{"compound": "chalcopyrite ZnGeAs2", "system": "+1.5% biaxial strain in the (001) plane", "lab value": "unstrained ZnGeAs2 (I-42d): band gap 1.15 eV", "method": "HSE03", "calculated smallest direct gap [eV]": 0.696}
{"compound": "indium gallium aluminum selenide (InGa2AlSe6)", "space_group": "No. 8", "method": "GGA-PBE", "volume [Å³/atom]": 26.0}